Calculations on Pd₆S [P3̄1c] with r²SCAN+rVV10 yield an enthalpy of formation of -0.15 eV/atom.

With r2SCAN meta-GGA, we obtain for ordered Hf₁.₅Zr₀.₅C [R3̄m] an enthalpy of formation of -0.73 eV/atom.

Calculations on Sr₃Al₂O₆(001) surface [I4/mmm] with the study of adsorption in HSE06+D4 (starting from r²SCAN's structures) yield an energy of adsorption of fluorine from D4-corrected HSE06 of 1.552 eV.

Calculations on ordered CdTe₀.₇₅Se₀.₂₅ [P4̄3m] with r²SCAN+rVV10 yield a magnetization M of 0.00 Bohr magnetons per atom.

With r2SCAN meta-GGA, we obtain for TiGeO₄ [P4̄2₁m] a compression modulus of 243 GPa.

With r²SCAN+U+rVV10, we obtain for Ni5ZrO4(BO3)2 [Pmc21] a density of 5.32 g/cm3 and a decomposition energy ΔEd (compound minus competing phases) of 58 meV per atom.

With r2SCAN meta-GGA, we obtain for the neutral point defect V_{Li} in Li₃MnO₃ [P4₂/mnm] (Li-rich limit) a formation enthalpy of 3.88 eV.

Calculations on MnSn₄ [I4/mmm] with r2SCAN meta-GGA yield a density of 6.90 g/cm3, a decomposition energy ΔEd (compound minus competing phases) of 70 meV per atom, a cohesive energy of 3.21 eV/atom and a total DOS at the Fermi energy of 0.39 per eV per atom.

Calculations on TeSe [P1] with HSE06 with spin-orbit coupling yield a calculated bandgap energy of 0.86 eV. Experimentally, Se0.5Te0.5 (alloy, P3121) has an optical gap of 0.75 eV (approximate, nominal composition, optical absorption).

Calculations on Hf₃GeC₂ [P6₃/mmc] with r2SCAN meta-GGA yield a density of 11.88 g/cm3, a decomposition energy ΔEd (compound minus competing phases) of -8 meV per atom, a cohesive energy of 7.40 eV/atom and a total DOS at the Fermi energy of 0.25 per eV per atom.

With r2SCAN meta-GGA, we obtain for Mg₅Al₇O₁₆(001) surface [P2/m] an Ead (intact CH₄, r2SCAN) of -0.10 eV.

With r²SCAN+rVV10, we obtain for Mg₂CdTeSe₂ [P6₃mc] an enthalpy of formation of -1.09 eV/atom.

Calculations on AgZn₂AlSe₄ [I4̄] with r²SCAN+rVV10 yield an ionisation energy of a hydrogen-like donor of 25.2 meV, an aB* of a hydrogen-like donor of 31.6 Å and a total (electronic + ionic) dielectric constant ε0 for screening of a point charge of 9.0.

With r²SCAN+rVV10, we obtain for Cu₈Ge₃ [P2₁/m] a volume per atom of 12.4 Å³/atom.

Calculations on Ba₂₄Sr₁₁GaO₃₆(011) surface [Pm] with r2SCAN meta-GGA yield a surface energy per unit area of 0.44 J/m².

Calculations on Ti₄NbC₄N [C2/m] with r2SCAN meta-GGA yield an enthalpy of formation of -1.14 eV/atom.

With r2SCAN meta-GGA, we obtain for SrY₁₅Pt₁₆P₁₆ [Fmm2] a density of 9.08 g/cm3, a decomposition energy ΔEd (compound minus competing phases) of 8 meV per atom, a cohesive energy of 5.84 eV/atom and a total DOS at the Fermi energy of 0.38 per eV per atom.

Calculations on Sr₂ZnP₂ [Cmc2₁] with HSEsol yield an enthalpy of formation of -1.06 eV/atom.

Calculations on La₃NbO₇(101) surface [Cmcm] with r2SCAN meta-GGA yield an IP of 5.93 eV.

With r2SCAN meta-GGA, we obtain for FeRh₄Si₂(010) surface [Pnma] a surface energy per unit area of 2.15 J/m².

Calculations on Rb₃AsS₄ [Pnma] with r2SCAN meta-GGA yield a magnetization M of 0.00 Bohr magnetons per atom.

Calculations on antiperovskite Tb₃AlC(221) surface with r2SCAN meta-GGA yield a surface energy per unit area of 1.40 J/m².

With r2SCAN meta-GGA, we obtain for cubic PbTiO3 [Pm-3m] a density of 8.26 g/cm3 and a cohesive energy of 5.72 eV/atom. In the lab, PbTiO3 (macedonite, tetragonal perovskite, P4mm) shows a density of 7.82 g/cm³.

With HSE06 hybrid DFT, we obtain for Lu₂ZrO₅ [Cmcm] a volume per atom of 15.0 Å³/atom.

Calculations on the (0001) surface of nevskite (BiSe) [P-3m1] with r²SCAN+D4 yield a surface energy per unit area of 0.13 J/m².

Calculations on the point defect Heᵢ in LaNiAsO [P4/nmm] with r2SCAN meta-GGA yield an interstitial helium binding energy of -1.37 eV, a volume change on inserting one He atom of 6.8 Å^3 and a change in the cell's net magnetic moment due to a single helium interstitial of 0.00 Bohr magnetons.

Calculations on the (110) surface of Heusler Ni2MnSn [Fm-3m] with r2SCAN meta-GGA yield an E_ads(H) from r2SCAN of -0.67 eV, an E_ads(O) from r2SCAN of -0.38 eV and a r²SCAN adsorption energy difference ΔE_H* − ΔE_O* of -0.29 eV.

With DFT (PBEsol), we obtain for the (11-23) surface of ZrTc2 [P63/mmc] a surface energy per unit area of 2.85 J/m².

With HSE06 hybrid DFT, we obtain for Sc₇TaMo₁₂O₄₈ [P1] a calculated bandgap energy of 0.32 eV.

With scattering in proportion to the density of states in r²SCAN with spin-orbit coupling, we obtain for Cu₃TaTe₄ [P4̄3m] (temperature: 300, doping: 20) an n-type Seebeck coefficient S (n = 10²⁰ cm⁻³, T = 300 K, scattering rate ∝ DOS) of -187 μV K⁻¹ and a thermopower at p = 10²⁰ cm⁻³ and T = 300 K with a scattering rate proportional to the density of states of 56 μV K⁻¹.

Calculations on Y₅ScN₆ [C2/m] with QSGW with the vertex yield a bandgap Eg (QSGW + vertex) of 1.58 eV and a minimum vertical gap Eg,dir at the vertex-corrected QSGW level of 2.08 eV.

With HSE06 hybrid DFT, we obtain for HP-Bi2O3 [P31c] a calculated direct band gap of 2.58 eV and a calculated band gap in the presence of spin-orbit coupling of 2.45 eV. When Bi2O3 (phase not stated) is measured, the band gap is 2.8 eV (300 K, direct). When Bi2O3 (β, tetragonal, P-421c) is measured, the band gap is 2.58 eV.